Computed values

rev-vdW-DF2//r²SCAN+rVV10 run on bare TiN(100), reaction Hf(NMe2)4 → C8H23HfN4* + H* (by C-H scission, on the surface's metal atoms; Hf(NMe2)4 = tetrakis(dimethylamido)hafnium) at a full inhibitor layer of pyridine (bound by pyridine → C5H4N* + ½ H2; 4.5 per nm²), less one molecule per cell,, 1.78 nm² cell (remark: not checked against measurements; a higher saddle may lie on the way; its electronic state is in doubt) finished: activation barrier (from the adsorbed state) = 2.52 eV